{"formula": "O4Sn3", "sg": "P21/c", "case": "(100) in-plane biaxial strain of -3%", "xc": "rev-vdW-DF2", "E_strain [meV per atom]": 14.89, "mean biaxial stress (tension positive) [GPa]": -4.556}
{"formula": "CuNi5", "sg": "P-6m2", "case": "(0001) in-plane biaxial strain of +1.5%, no out-of-plane cell relaxation", "xc": "DFT (LDA)", "E_strain [meV per atom]": 8.105, "mean biaxial stress (tension positive) [GPa]": 7.725}
{"formula": "Mo2O2ICl7", "sg": "P1", "case": "+0.75% biaxial strain in the (100) plane", "xc": "rev-vdW-DF2", "E_strain [meV per atom]": 0.174, "mean biaxial stress (tension positive) [GPa]": 0.325}
{"formula": "C6H11NO2", "sg": "P-1", "case": "uniaxial strain ε = +1.5% along [010]", "xc": "r2SCAN+D3(BJ)", "E_strain [meV per atom]": 0.112}
{"formula": "As2Bi3Ga3In2", "sg": "Imm2", "case": "(001) in-plane biaxial strain of +1.5%", "xc": "SevenNet-0 (machine-learned potential)", "E_strain [meV per atom]": 1.816, "mean biaxial stress (tension positive) [GPa]": 0.607}
{"formula": "N3Zr4", "sg": "R3m", "case": "(0001) in-plane biaxial strain of -0.8%", "xc": "DFT-r2SCAN", "E_strain [meV per atom]": 2.281, "mean biaxial stress (tension positive) [GPa]": -3.375}
{"formula": "Co2CuNi", "sg": "P21/m", "case": "uniaxial strain ε = +3% along [100]", "xc": "PET-OMat-S (machine-learned potential)", "E_strain [meV per atom]": 6.279, "applied uniaxial stress (σ > 0 for tension) [GPa]": 6.010}
{"formula": "Se8Sn2TiW", "sg": "C2/m", "case": "(001) in-plane biaxial strain of -1%", "xc": "DFT-PBEsol", "E_strain [meV per atom]": 1.056, "mean biaxial stress (tension positive) [GPa]": -0.643}
{"formula": "Zr2GeC MAX phase", "sg": "P63/mmc", "case": "+2.25% biaxial strain in the (0001) plane, other dimensions held", "xc": "PET-OMAD-S (machine-learned potential)", "E_strain [meV per atom]": 15.97, "mean biaxial stress (tension positive) [GPa]": 6.724}
{"formula": "Ag6Al5Ti", "sg": "Cmmm", "case": "(001) in-plane biaxial strain of +0.5%", "xc": "SevenNet-0 (machine-learned potential)", "E_strain [meV per atom]": 0.188, "mean biaxial stress (tension positive) [GPa]": 0.346}
{"formula": "In3Ga4P3Sb4", "sg": "R3m", "case": "+0.75% uniaxial strain along [0001]", "xc": "DFT-r2SCAN", "E_strain [meV per atom]": 0.535, "applied uniaxial stress (σ > 0 for tension) [GPa]": 0.838}
{"formula": "Al4SSe4Te", "sg": "Pmm2", "case": "(100) in-plane biaxial strain of +1.5%", "xc": "CHGNet 0.3.0 (machine-learned potential)", "E_strain [meV per atom]": 1.160, "mean biaxial stress (tension positive) [GPa]": 0.413}